First-principles data

Task: estimate the rev-vdW-DF2 result for the reaction NbHCp2* → NbH(Cp)* + (Cp)* on Si-terminated NbSi2(10-12) (remark: the barrier may be far too high, as the path may not begin at the reactant's lowest pose; the saddle is mainly another motion than the bond's breaking).
Answer: breaking Nb-C bond distance at the TS 2.59 angstrom, modulus of the imaginary harmonic frequency of the transition structure on a rigid slab 45 cm-1, q_Bader(ads) at the TS -0.17 e and ΔE_ZPE‡ for the forward reaction -0.10 eV